Within transition-state theory on HSE06-D3(BJ)//r2SCAN+rVV10, the reaction O-H* + Hf(NEtMe)4 → O-Hf(NEtMe)3* + HNEtMe (Hf(NEtMe)4 = tetrakis(ethylmethylamido)hafnium) at a full inhibitor layer of (dimethylamino)trimethylsilane (bound by SiMe3(NMe2) + H* → SiC3H9* + C2H7N; 2.5 per nm²), less one molecule per cell, on amorphous HfO2 surface with an OH density of 6.7 nm⁻² (1.19 nm² cell, gas at 10 Pa) (remark: not checked against measurements; crowded by its periodic images; from a constrained structure, not a true saddle; one patch of a glass that a learned potential made; the top may be a constrained point on the way into the layer; with estimated vibrations) is found to have a log10 of the rate constant from the adsorbed state in s⁻¹ at 250 °C of 1.7. Within transition-state theory on optB88-vdW//r2SCAN+rVV10, the reaction HfCl4 → HfCl3* + Cl* at a full inhibitor layer of CF3COOH (bound by CF3COOH → C2O2F3* + ½ H2; 6.1 per nm²), less one molecule per cell, on clean (111) surface of copper (1.48 nm² cell, gas at 10 Pa) (remark: not checked against measurements; from a constrained structure, not a true saddle; the inhibitors move aside, over an unknown barrier; the top may be a constrained point on the way into the layer; with estimated vibrations) is found to have a log10 of the rate constant from the adsorbed state in s⁻¹ at 250 °C of 8.0, a log10 of the rate constant of the reverse reaction in s⁻¹ at 250 °C of 3.6 and a log10(forward TOF / s⁻¹) at 250 °C, without the back reaction of 2.2.